Relaxed structures from a DFT study of interstitial Na at the perfect screw dislocation in Ge (Fd-3m)

They can include metastable forms and reference structures, such as a clean host or a free molecule. Learned potentials proposed many of the starting structures, and made any amorphous part.

The defect in the dipole's cell (Ge576Na, net moment 0.9 μB), relaxed in r2SCAN:
577
Lattice="21.2816 -19.7002 2.0054 20.7081 19.7002 -2.014 0 0 16.0607" pbc="T T T"
Ge 30.171 10.257 -1.001
Ge 27.836 9.487 -0.769
Ge 13.868 6.896 -0.654
Ge 13.876 9.353 -0.715
Ge 25.519 6.199 -0.559
Ge 16.192 10.199 -0.581
Ge 23.174 10.289 -0.565
Ge 16.194 12.658 -0.55
Ge 25.487 13.594 -0.605
Ge 18.554 6.137 -0.486
Ge 20.867 6.983 -0.475
Ge 20.858 9.443 -0.519
Ge 23.168 12.75 -0.514
Ge 18.506 13.505 -0.471
Ge 18.585 3.68 -0.339
Ge 18.487 15.963 -0.334
Ge 20.789 16.823 -0.313
Ge 20.725 19.278 -0.063
Ge 14.189 -0.475 0.05
Ge 16.446 0.378 -0.033
Ge 40.82 0.406 -0.004
Ge 5.841 0.474 0.088
Ge 30.052 0.564 0.296
Ge 25.746 -3.665 0.406
Ge 14.114 -2.938 0.372
Ge 5.715 2.922 0.375
Ge 36.075 3.628 0.39
Ge 33.761 2.763 0.523
Ge 28.063 -2.816 0.56
Ge 8.048 3.67 0.629
Ge 11.826 -6.295 0.746
Ge 11.835 -3.875 0.666
Ge 8.046 6.149 0.734
Ge 30.462 -6.979 0.88
Ge 31.349 6.977 0.883
Ge 30.463 -9.445 0.957
Ge 10.361 9.415 1.015
Ge 31.357 9.436 0.954
Ge 9.472 -6.984 1.087
Ge 10.361 6.948 1.095
Ge 32.782 -6.189 1.236
Ge 28.995 6.285 1.218
Ge 12.698 10.185 1.244
Ge 28.981 3.865 1.302
Ge 26.674 10.296 1.288
Ge 26.674 12.764 1.349
Ge 32.795 -3.715 1.353
Ge 7.065 -2.771 1.44
Ge 12.753 2.796 1.408
Ge 15.053 6.102 1.403
Ge 17.365 9.398 1.445
Ge 24.349 9.476 1.425
Ge 15.019 13.473 1.443
Ge 22.04 6.169 1.54
Ge 17.372 6.939 1.495
Ge 24.354 7.017 1.458
Ge 19.681 10.242 1.488
Ge 19.672 12.7 1.531
Ge 21.984 13.547 1.52
Ge 4.751 -3.638 1.565
Ge 35.121 -2.948 1.584
Ge 26.704 2.925 1.591
Ge 15.072 3.641 1.554
Ge 10.754 -0.568 1.673
Ge 19.758 2.857 1.704
Ge 22.062 3.71 1.681
Ge 21.953 16.004 1.665
Ge 35.015 -0.5 1.85
Ge 26.628 0.461 1.908
Ge 17.537 -0.454 2.037
Ge 24.372 -0.397 1.994
Ge 2.297 0.441 1.985
Ge 12.97 0.369 1.965
Ge 19.837 0.404 1.983
Ge 37.323 0.377 1.976
Ge 6.973 -0.339 2.12
Ge 20.044 -16.839 2.269
Ge 22.348 -15.982 2.293
Ge 22.233 -3.699 2.301
Ge 17.592 -2.911 2.276
Ge 24.537 -2.844 2.344
Ge 37.262 2.826 2.344
Ge 22.321 -13.524 2.431
Ge 19.954 -7 2.438
Ge 22.267 -6.156 2.449
Ge 15.286 -3.755 2.381
Ge 4.546 3.743 2.388
Ge 17.657 -12.763 2.474
Ge 24.635 -12.684 2.511
Ge 17.648 -10.302 2.526
Ge 24.633 -10.224 2.544
Ge 19.965 -9.459 2.481
Ge 15.3 -6.212 2.522
Ge 15.336 -13.604 2.566
Ge 26.954 -6.924 2.621
Ge 10.624 -2.894 2.611
Ge 12.984 -9.495 2.734
Ge 26.95 -9.381 2.686
Ge 12.988 -7.045 2.741
Ge 29.306 -3.657 2.694
Ge 32.545 3.649 2.659
Ge 29.292 -6.13 2.821
Ge 9.201 3.007 2.763
Ge 32.544 6.117 2.81
Ge 30.08 0.61 2.921
Ge 9.103 0.597 3.048
Ge 30.173 10.272 3.018
Ge 33.986 -7.062 3.243
Ge 8.299 -6.125 3.164
Ge 30.196 3.017 3.223
Ge 11.549 6.11 3.174
Ge 8.315 -3.652 3.285
Ge 11.552 3.64 3.318
Ge 27.84 7.03 3.287
Ge 13.868 9.391 3.303
Ge 27.843 9.488 3.275
Ge 31.623 -2.923 3.365
Ge 13.874 6.926 3.368
Ge 16.192 10.209 3.436
Ge 23.172 10.28 3.449
Ge 25.484 13.581 3.398
Ge 18.547 6.129 3.527
Ge 25.52 6.207 3.462
Ge 20.862 6.976 3.536
Ge 20.855 9.435 3.493
Ge 16.186 12.667 3.465
Ge 23.166 12.74 3.498
Ge 18.499 13.513 3.547
Ge 36.297 -3.77 3.583
Ge 3.547 -2.836 3.633
Ge 16.263 2.816 3.621
Ge 25.534 3.749 3.591
Ge 38.6 -2.915 3.694
Ge 23.232 2.895 3.71
Ge 18.574 3.669 3.673
Ge 18.475 15.973 3.687
Ge 20.779 16.826 3.709
Ge 38.556 -0.456 3.924
Ge 27.961 -0.343 3.859
Ge 3.381 -0.391 3.983
Ge 21 -0.421 4.02
Ge 16.307 0.37 3.99
Ge 23.282 0.441 3.988
Ge 33.991 0.386 3.963
Ge 40.851 0.405 3.983
Ge 20.701 19.28 3.984
Ge 13.988 -0.491 4.1
Ge 5.638 0.461 4.07
Ge 31.781 -0.577 4.205
Ge 23.524 -16.806 4.272
Ge 18.867 -16.026 4.312
Ge 18.762 -3.731 4.301
Ge 21.067 -2.876 4.277
Ge 21.15 -12.719 4.449
Ge 18.789 -6.189 4.438
Ge 25.741 -3.641 4.416
Ge 14.112 -2.939 4.386
Ge 5.712 2.923 4.392
Ge 36.073 3.649 4.416
Ge 18.834 -13.565 4.459
Ge 25.808 -13.501 4.521
Ge 21.14 -10.258 4.491
Ge 23.459 -9.416 4.535
Ge 16.475 -7.028 4.517
Ge 23.452 -6.954 4.482
Ge 28.056 -2.774 4.542
Ge 14.165 -12.784 4.623
Ge 16.479 -9.487 4.55
Ge 25.771 -6.108 4.58
Ge 11.779 -3.687 4.642
Ge 33.756 2.804 4.567
Ge 28.129 -12.687 4.696
Ge 14.164 -10.329 4.691
Ge 28.129 -10.23 4.71
Ge 11.781 -6.165 4.748
Ge 7.991 3.859 4.685
Ge 8.001 6.278 4.765
Ge 30.465 -6.99 4.898
Ge 31.355 6.962 4.886
Ge 30.458 -9.45 4.969
Ge 10.364 9.423 5.03
Ge 31.354 9.426 4.963
Ge 9.466 -6.963 5.112
Ge 10.356 6.963 5.104
Ge 32.819 -6.301 5.233
Ge 29.038 6.167 5.243
Ge 32.841 -3.878 5.321
Ge 29.028 3.692 5.342
Ge 12.694 10.201 5.287
Ge 26.658 10.319 5.303
Ge 7.074 -2.813 5.421
Ge 15.051 6.086 5.415
Ge 24.344 9.475 5.442
Ge 26.658 12.774 5.369
Ge 12.763 2.757 5.454
Ge 17.37 6.933 5.511
Ge 24.346 7.015 5.475
Ge 17.365 9.395 5.458
Ge 19.683 10.24 5.501
Ge 19.676 12.701 5.542
Ge 15.019 13.478 5.469
Ge 21.991 13.551 5.531
Ge 4.757 -3.659 5.566
Ge 35.124 -2.957 5.588
Ge 26.702 2.929 5.605
Ge 15.08 3.62 5.573
Ge 22.033 6.172 5.554
Ge 9.071 0.55 5.69
Ge 19.752 2.858 5.715
Ge 22.056 3.714 5.692
Ge 21.963 16.011 5.675
Ge 35.223 -0.496 5.852
Ge 26.82 0.482 5.882
Ge 17.534 -0.458 6.001
Ge 6.855 -0.387 5.984
Ge 24.505 -0.388 6
Ge 19.816 0.403 5.97
Ge 37.466 0.382 5.989
Ge 12.853 0.323 6.129
Ge 2.292 0.438 6.055
Ge 20.052 -16.842 6.278
Ge 22.356 -15.991 6.303
Ge 22.245 -3.688 6.32
Ge 17.585 -2.911 6.281
Ge 37.285 2.826 6.347
Ge 22.328 -13.532 6.444
Ge 15.281 -3.76 6.4
Ge 24.557 -2.835 6.368
Ge 4.542 3.741 6.401
Ge 17.659 -12.752 6.492
Ge 24.643 -12.689 6.526
Ge 17.652 -10.293 6.543
Ge 19.969 -9.451 6.499
Ge 19.96 -6.993 6.457
Ge 15.3 -6.217 6.529
Ge 22.276 -6.147 6.466
Ge 15.341 -13.59 6.593
Ge 24.633 -10.23 6.558
Ge 26.95 -6.949 6.628
Ge 9.201 2.873 6.63
Ge 12.978 -9.493 6.718
Ge 26.959 -9.416 6.693
Ge 12.978 -7.034 6.704
Ge 29.276 -3.655 6.674
Ge 32.509 3.658 6.697
Ge 29.274 -6.129 6.826
Ge 10.626 -3.022 6.775
Ge 31.72 -0.564 6.814
Ge 32.524 6.129 6.834
Ge 30.172 10.257 7.029
Ge 10.725 -0.613 7.062
Ge 8.278 -6.123 7.19
Ge 31.625 -2.998 7.23
Ge 11.529 6.104 7.181
Ge 33.982 -7.042 7.297
Ge 8.276 -3.655 7.332
Ge 11.512 3.631 7.301
Ge 27.832 7.035 7.255
Ge 13.874 9.356 7.311
Ge 27.837 9.486 7.261
Ge 30.194 2.93 7.372
Ge 13.867 6.898 7.375
Ge 16.191 10.201 7.45
Ge 25.488 13.593 7.426
Ge 18.555 6.136 7.544
Ge 25.52 6.2 7.471
Ge 20.859 9.442 7.511
Ge 23.175 10.288 7.466
Ge 16.191 12.662 7.48
Ge 23.168 12.749 7.517
Ge 36.281 -3.766 7.601
Ge 3.568 -2.839 7.638
Ge 16.282 2.823 7.646
Ge 25.53 3.743 7.611
Ge 20.868 6.983 7.555
Ge 18.504 13.506 7.56
Ge 38.585 -2.914 7.723
Ge 23.225 2.894 7.717
Ge 18.586 3.679 7.691
Ge 18.481 15.964 7.696
Ge 20.785 16.823 7.718
Ge 33.922 0.381 7.768
Ge 38.541 -0.459 7.99
Ge 3.522 -0.391 8.007
Ge 20.977 -0.421 8.008
Ge 27.833 -0.39 8.015
Ge 16.447 0.378 7.998
Ge 23.277 0.437 7.954
Ge 40.821 0.407 8.028
Ge 20.721 19.278 7.971
Ge 14.189 -0.475 8.08
Ge 5.839 0.474 8.119
Ge 30.031 0.601 8.23
Ge 23.516 -16.805 8.299
Ge 18.88 -16.018 8.321
Ge 18.754 -3.726 8.312
Ge 21.06 -2.875 8.287
Ge 25.749 -3.663 8.437
Ge 14.114 -2.938 8.402
Ge 5.714 2.922 8.405
Ge 36.086 3.637 8.415
Ge 18.842 -13.561 8.47
Ge 25.809 -13.502 8.546
Ge 21.155 -12.718 8.459
Ge 21.143 -10.26 8.504
Ge 23.46 -9.419 8.549
Ge 16.466 -7.027 8.533
Ge 23.45 -6.96 8.498
Ge 18.781 -6.185 8.452
Ge 33.77 2.783 8.542
Ge 14.15 -12.768 8.642
Ge 16.474 -9.486 8.567
Ge 25.771 -6.125 8.593
Ge 28.069 -2.816 8.585
Ge 14.147 -10.301 8.704
Ge 11.835 -3.875 8.696
Ge 8.047 3.67 8.659
Ge 28.122 -12.668 8.763
Ge 28.123 -10.215 8.756
Ge 11.826 -6.295 8.777
Ge 8.046 6.148 8.764
Ge 30.448 -6.982 8.906
Ge 31.35 6.977 8.915
Ge 30.46 -9.449 8.986
Ge 10.36 9.414 9.045
Ge 31.357 9.437 8.986
Ge 9.472 -6.983 9.117
Ge 10.361 6.947 9.125
Ge 32.772 -6.215 9.263
Ge 28.977 3.867 9.336
Ge 28.995 6.288 9.251
Ge 12.698 10.182 9.273
Ge 26.676 10.294 9.32
Ge 32.777 -3.747 9.398
Ge 12.753 2.796 9.438
Ge 15.052 6.102 9.431
Ge 26.675 12.762 9.38
Ge 7.065 -2.771 9.47
Ge 17.372 6.939 9.525
Ge 24.355 7.016 9.489
Ge 17.365 9.398 9.474
Ge 24.35 9.475 9.456
Ge 19.681 10.242 9.518
Ge 15.017 13.481 9.474
Ge 21.984 13.547 9.549
Ge 4.752 -3.639 9.595
Ge 35.111 -2.941 9.614
Na 32.148 -0.882 9.633
Ge 26.7 2.927 9.621
Ge 15.072 3.641 9.584
Ge 22.041 6.169 9.571
Ge 19.672 12.7 9.561
Ge 10.754 -0.568 9.704
Ge 19.759 2.857 9.734
Ge 22.064 3.709 9.711
Ge 21.953 16.004 9.694
Ge 35.041 -0.472 9.864
Ge 26.625 0.464 9.935
Ge 24.369 -0.397 10.022
Ge 2.294 0.44 10.017
Ge 12.971 0.369 9.996
Ge 19.839 0.403 10.012
Ge 37.345 0.395 10.009
Ge 17.539 -0.454 10.067
Ge 6.973 -0.339 10.15
Ge 20.043 -16.838 10.299
Ge 22.348 -15.983 10.323
Ge 22.233 -3.698 10.331
Ge 17.593 -2.911 10.306
Ge 15.287 -3.755 10.411
Ge 24.537 -2.844 10.373
Ge 37.26 2.84 10.378
Ge 4.545 3.741 10.419
Ge 22.32 -13.525 10.461
Ge 17.66 -12.759 10.503
Ge 24.634 -12.686 10.541
Ge 19.966 -9.458 10.511
Ge 19.954 -6.999 10.468
Ge 22.268 -6.155 10.479
Ge 15.339 -13.596 10.595
Ge 17.649 -10.299 10.556
Ge 24.63 -10.227 10.574
Ge 15.301 -6.212 10.552
Ge 10.625 -2.894 10.642
Ge 26.947 -9.386 10.717
Ge 26.947 -6.93 10.653
Ge 29.29 -3.675 10.736
Ge 32.545 3.644 10.693
Ge 12.985 -9.495 10.765
Ge 12.988 -7.045 10.771
Ge 9.201 3.007 10.793
Ge 32.543 6.114 10.842
Ge 29.286 -6.145 10.857
Ge 30.04 0.616 11.047
Ge 9.104 0.597 11.079
Ge 30.174 10.271 11.05
Ge 8.299 -6.126 11.195
Ge 11.549 6.11 11.204
Ge 33.988 -7.064 11.277
Ge 8.316 -3.653 11.315
Ge 30.192 3.026 11.262
Ge 11.552 3.64 11.348
Ge 27.841 7.027 11.322
Ge 13.868 9.39 11.334
Ge 27.843 9.486 11.308
Ge 13.874 6.925 11.397
Ge 25.484 13.581 11.428
Ge 31.593 -2.981 11.494
Ge 25.52 6.205 11.494
Ge 20.855 9.435 11.523
Ge 16.192 10.21 11.464
Ge 23.172 10.279 11.479
Ge 16.186 12.668 11.494
Ge 23.166 12.739 11.528
Ge 36.288 -3.76 11.619
Ge 25.534 3.748 11.625
Ge 18.547 6.128 11.557
Ge 20.862 6.976 11.566
Ge 18.499 13.514 11.576
Ge 38.595 -2.914 11.726
Ge 3.547 -2.836 11.663
Ge 16.264 2.816 11.651
Ge 23.232 2.894 11.742
Ge 18.575 3.669 11.702
Ge 18.477 15.974 11.716
Ge 20.781 16.827 11.737
Ge 27.923 -0.356 11.905
Ge 38.546 -0.457 11.969
Ge 3.382 -0.392 12.014
Ge 16.308 0.37 12.02
Ge 23.283 0.44 12.02
Ge 33.946 0.361 12.033
Ge 40.844 0.405 12.017
Ge 20.701 19.28 12.015
Ge 13.989 -0.491 12.13
Ge 21.002 -0.421 12.051
Ge 5.639 0.461 12.1
Ge 23.522 -16.807 12.304
Ge 18.869 -16.023 12.343
Ge 18.762 -3.731 12.331
Ge 21.067 -2.876 12.307
Ge 25.73 -3.647 12.45
Ge 14.112 -2.939 12.417
Ge 5.712 2.923 12.422
Ge 18.834 -13.563 12.49
Ge 21.15 -12.719 12.48
Ge 21.139 -10.259 12.522
Ge 16.475 -7.029 12.548
Ge 23.448 -6.957 12.514
Ge 18.789 -6.189 12.469
Ge 31.709 -0.584 12.457
Ge 36.062 3.642 12.452
Ge 25.806 -13.503 12.552
Ge 16.479 -9.488 12.581
Ge 23.458 -9.418 12.566
Ge 25.767 -6.113 12.613
Ge 28.044 -2.785 12.584
Ge 33.743 2.792 12.606
Ge 14.165 -12.786 12.655
Ge 28.128 -12.69 12.727
Ge 14.164 -10.33 12.722
Ge 28.128 -10.233 12.742
Ge 11.779 -3.687 12.672
Ge 7.991 3.858 12.715
Ge 11.781 -6.166 12.778
Ge 8.001 6.277 12.796
Ge 30.463 -6.997 12.934
Ge 31.355 6.957 12.92
Ge 30.458 -9.457 13.002
Ge 31.354 9.422 12.995
Ge 9.466 -6.964 13.143
Ge 10.356 6.961 13.135
Ge 10.366 9.421 13.063
Ge 32.823 -6.324 13.275
Ge 29.038 6.161 13.28
Ge 12.697 10.194 13.321
Ge 26.657 10.319 13.334
Ge 32.862 -3.908 13.407
Ge 29.03 3.682 13.393
Ge 15.051 6.087 13.445
Ge 26.658 12.775 13.4
Ge 7.075 -2.813 13.451
Ge 12.764 2.757 13.484
Ge 17.37 6.933 13.54
Ge 24.345 7.015 13.506
Ge 17.365 9.395 13.487
Ge 24.343 9.475 13.473
Ge 19.683 10.24 13.531
Ge 15.022 13.474 13.5
Ge 4.758 -3.659 13.596
Ge 35.13 -2.948 13.636
Ge 26.701 2.927 13.639
Ge 15.08 3.62 13.603
Ge 22.032 6.172 13.585
Ge 19.677 12.701 13.571
Ge 21.992 13.551 13.561
Ge 9.072 0.55 13.72
Ge 19.751 2.858 13.746
Ge 22.056 3.714 13.723
Ge 21.965 16.011 13.704
Ge 35.189 -0.486 13.935
Ge 26.81 0.48 13.933
Ge 17.534 -0.458 14.032
Ge 6.856 -0.387 14.014
Ge 24.499 -0.39 14.037
Ge 19.816 0.403 14
Ge 37.445 0.378 14.031
Ge 2.292 0.438 14.084
Ge 12.853 0.324 14.159
Ge 20.05 -16.842 14.311
Ge 22.355 -15.992 14.334
Ge 17.585 -2.911 14.312
Ge 15.281 -3.761 14.43
Ge 22.24 -3.69 14.352
Ge 24.551 -2.838 14.402
Ge 37.279 2.823 14.383
Ge 4.542 3.741 14.431
Ge 22.327 -13.533 14.475
Ge 17.656 -12.755 14.523
Ge 19.967 -9.453 14.53
Ge 19.958 -6.994 14.488
Ge 22.273 -6.149 14.497
Ge 15.337 -13.596 14.625
Ge 24.641 -12.691 14.557
Ge 17.649 -10.295 14.574
Ge 24.631 -10.233 14.589
Ge 15.3 -6.218 14.559
Ge 12.977 -9.495 14.749
Ge 26.957 -9.42 14.725
Ge 12.978 -7.035 14.735
Ge 26.947 -6.954 14.661
Ge 29.268 -3.671 14.714
Ge 9.202 2.873 14.661
Ge 32.504 3.642 14.739
Ge 10.626 -3.022 14.805
Ge 29.272 -6.141 14.863
Ge 32.523 6.117 14.867
Ge 10.725 -0.613 15.092
Ge 31.74 -0.635 15.067
Ge 8.278 -6.123 15.22
Ge 11.53 6.103 15.212
Ge 33.985 -7.052 15.343
Ge 31.618 -3.049 15.302
Ge 11.512 3.631 15.332
Ge 27.831 7.037 15.286
Ge 8.276 -3.655 15.363
Ge 30.196 2.888 15.416
Ge 36.294 -3.77 15.636
Ge 25.529 3.743 15.645
Ge 3.569 -2.839 15.668
Ge 16.281 2.824 15.677
Ge 23.223 2.894 15.749
Ge 38.594 -2.912 15.753
Ge 33.881 0.334 15.896
Ge 38.54 -0.458 16.024
Ge 3.524 -0.39 16.036
Ge 20.974 -0.422 16.041
Ge 23.273 0.437 15.99
Ge 27.843 -0.39 16.054
Ge 23.517 -16.804 16.33
Ge 18.753 -3.726 16.343
Ge 21.058 -2.876 16.32
Ge 18.875 -16.02 16.354
Ge 18.84 -13.563 16.501
Ge 21.153 -12.72 16.49
Ge 21.142 -10.261 16.535
Ge 23.449 -6.961 16.529
Ge 18.779 -6.186 16.483
Ge 25.81 -13.501 16.576
Ge 16.472 -9.489 16.598
Ge 23.459 -9.42 16.58
Ge 16.465 -7.029 16.564
Ge 25.768 -6.126 16.625
Ge 14.147 -12.773 16.674
Ge 14.145 -10.305 16.735
Ge 28.123 -12.667 16.794
Ge 28.125 -10.213 16.787
